First-principles data

aluminum nitride (AlN), complex formed by a vacancy on the N sublattice and a Li substitutional on Al, charge 0, spin 1/2, about Cs symmetry, nucleus: N with 4 Al at 1.85 to 1.91 Å, 1.85 Å from the atom with the most spin, mean of 2 alike, the higher in isotropic coupling's size of 2 such by DD-PBE0 on HSE06 geometries => isotropic ¹⁴N hyperfine coupling a 6.32 MHz, axial ¹⁴N hyperfine coupling b (A∥ = a + 2b) 1.58 MHz, quadrupole coupling eQVzz/h of ¹⁴N 0.33 MHz, net spin on the atom (in its Voronoi cell) 0.032 electrons
h-boron nitride, complex formed by an Al substitutional on B and an Al substitutional on B, at the measured lattice, charge +1, spin 1/2, about C2 symmetry, nucleus: N with 3 B at 1.43 to 1.47 Å, 2.42 Å from the atom with the most spin, mean of 2 alike by r²SCAN on HSE06 geometries (remark: in a test radical the isotropic part was over 25% off the all-electron value) => isotropic ¹⁴N hyperfine coupling a 4.25 MHz, axial ¹⁴N hyperfine coupling b (A∥ = a + 2b) 1.92 MHz
gallium nitride (GaN), complex formed by a Zn substitutional on Ga and a Li substitutional on Ga, charge -1, spin 1, about Cs symmetry, nucleus: N with 3 Ga at 1.95 Å and 1 Li at 2.28 Å, with the most spin by r²SCAN on HSE06 geometries (remark: in a test radical the isotropic part was over 25% off the all-electron value) => isotropic ¹⁴N hyperfine coupling a 22.4 MHz, axial ¹⁴N hyperfine coupling b (A∥ = a + 2b) 15.8 MHz